Computed values

At the RPA@r²SCAN level, ZnIn2SiO6 in R3 shows an energy of formation of -2.10 eV/atom.

At the DFT (PBEsol) level, MnCo2Sn3 in Cmmm (+2% biaxial strain in the (100) plane, other dimensions held) shows a lowest optical phonon at the zone centre (negative if imaginary) of 84.70 cm⁻¹.

According to DFT (LDA), Sc3As2S in Immm (-1% biaxial strain in the (100) plane) has an energy relative to the unstrained cell of 2.500 meV/atom and a mean in-plane stress, positive in tension of -2.211 GPa.

At the DFT (r2SCAN) level, SnSb2Te4 in R-3m (-1% uniaxial strain along [1-100]) shows a calculated smallest direct gap of 0.414 eV.

According to DFT (PBEsol), Ba2LiAuO4 in P4/mmm has a lowest optical phonon at the zone centre (negative if imaginary) of 75.56 cm⁻¹.

At the DFT (PBEsol) level, Y2PtP in Amm2 shows an energy of formation of -1.36 eV/atom.

At the r²SCAN+rVV10 level, CaIn2O4 in Fd-3m (remark: doubtful) shows a hole mass (harmonic mean over directions) of 1.777 m_e.

According to hybrid DFT (HSE06), Li2Ga in Cmcm (-1% uniaxial strain along [010]) has a density of states within about 0.2 eV of the Fermi level of 0.194 states/eV per atom, an energy relative to the unstrained cell of 0.221 meV/atom and a uniaxial stress, positive in tension of -0.494 GPa.

At the DFT (PBEsol) level, CaCdF4 in Pmmn (2 + 2 superlattice) (remark: doubtful) shows a hole mass (harmonic mean over directions) of 2.797 m_e.

At the MACE-MPA-0 (machine-learned potential) level, CuZn2GaTe4 in I-42m (+1.6% biaxial strain in the (100) plane) shows an energy relative to the unstrained cell of 2.539 meV/atom and a mean in-plane stress, positive in tension of 0.861 GPa.

At the MACE-MPA-0 (machine-learned potential) level, InAu2Bi in Pm (at 2 GPa) (remark: doubtful: it relaxed to a cell whose proportions differ from the given one's by over 8%; without LO-TO splitting) shows a top optical phonon of 116 cm-1.

At the DFT (PBEsol) level, Li5NBr2 in Immm (at 12 GPa) shows a static permittivity of 6.7.

At the MACE-MPA-0 (machine-learned potential) level, Ti6O in Cmmm shows an energy of formation of -0.80 eV/atom.

At the hybrid DFT (HSE06) level, Hg2Mn3S2Te3 in R3m (on the lattice of Hg2Zn3S2Te3) shows a net moment of 1.50 μB/atom.

At the DFT (LDA) level, MoCoAl2 in P4/mmm (remark: not the ground state; doubtful) shows a calculated band gap of 0.00 eV.

At the TASK level, RbKAgRhH6 in P3m1 (remark: doubtful) shows a hole mass (harmonic mean over directions) of 1.486 m_e.

At the TM level, Ga3AlP2As2 in Fmm2 (+3.6% shear strain between [010] and [001]) (remark: doubtful: the cell isn't fully relaxed) shows an energy relative to the unstrained cell of 4.870 meV/atom and a shear stress of 2.229 GPa.

According to hybrid DFT (HSE06), B4PAsSb2 in Amm2 (+1.5% biaxial strain in the (010) plane, other dimensions held) has a calculated smallest direct gap of 1.298 eV.

According to hybrid DFT (HSE06), Sr5Mg in P4/mmm has a density of states within about 0.2 eV of the Fermi level of 1.104 states/eV per atom.

According to DFT (LDA), Cr4PtGaS8 in F-43m (remark: doubtful: it includes the strain energy of another functional's geometry) has an energy of formation of -0.62 eV/atom.

According to hybrid DFT (HSE06), TaIr in P4/mmm has a density of states within about 0.2 eV of the Fermi level of 0.606 states/eV per atom, a mean Fermi velocity of 7.499 10⁵ m/s, a shear modulus (Hill average) of 119.5 GPa, a Young's modulus (Hill average) of 316.9 GPa, an elastic constant C11 of 473.6 GPa and an elastic constant C12 of 207.5 GPa.

According to DFT (LDA), PdAuPtSn2 in P3m1 has a density of states within about 0.2 eV of the Fermi level of 0.337 states/eV per atom.

At the DFT (r2SCAN) level, WZrC2 in R-3m shows a density of states within about 0.2 eV of the Fermi level of 0.272 states/eV per atom, a mean Fermi velocity of 6.167 10⁵ m/s, a Drude plasma energy (mean over directions) of 5.072 eV, a Drude plasma energy (in the basal plane) of 5.284 eV, a Drude plasma energy (along c) of 4.618 eV and a resistivity times mean free path, ρλ (mean over directions) of 12.55 10⁻¹⁶ Ω m².

According to MACE-MPA-0 (machine-learned potential), YLu3O8 in Cm has a shear modulus (Hill average) of 64.12 GPa, a Young's modulus (Hill average) of 170.3 GPa, a highest zone-centre vibration of the computed cell of 887.9 cm⁻¹, an energy of mixing from YO2 and LuO2 in the C2/m structure of 5.269 meV/atom, a Poisson's ratio (Hill average) of 0.328 and a longitudinal speed of sound in a polycrystal of 5.513 km/s.

According to PET-OMAD-S (machine-learned potential), Ba2AlTaO6 in Fm-3m has a Poisson's ratio (Hill average) of 0.258, a longitudinal speed of sound in a polycrystal of 6.243 km/s, a transverse speed of sound in a polycrystal of 3.566 km/s and an elastic Debye temperature of 507.6 K.

According to MACE-MPA-0 (machine-learned potential), CaNbO3 in I4/mcm has an energy of formation of -2.87 eV/atom.

At the DFT (PBEsol) level, InGa5As3Sb3 in P3m1 (+2.4% biaxial strain in the (0001) plane, other dimensions held) (remark: doubtful: two programs disagree under PBEsol) shows an energy relative to the unstrained cell of 12.53 meV/atom.

At the hybrid DFT (HSE06) level, Ga5AlP2As4 in R3 (+1.2% uniaxial strain along [1-100]) shows a mean transverse strain of -0.260 %.

At the LDA+SOC level, RuPt in P4/nmm shows a density of states within about 0.2 eV of the Fermi level of 0.880 states/eV per atom.

According to DFT (LDA), Cs2TlInCl4 in P2/m has a shear modulus (Hill average) of 8.16 GPa, a Young's modulus (Hill average) of 21.97 GPa, a Poisson's ratio (Hill average) of 0.346, a longitudinal speed of sound in a polycrystal of 2.796 km/s and a transverse speed of sound in a polycrystal of 1.355 km/s.

At the DFT (PBEsol) level, Cr2AlB in P6_3/mmc (+0.8% uniaxial strain along [11-20]) (remark: without LO-TO splitting) shows a top optical phonon of 730 cm-1.

According to DFT (PBEsol), NaSr2RbCl6 in R3 has a static permittivity of 6.2.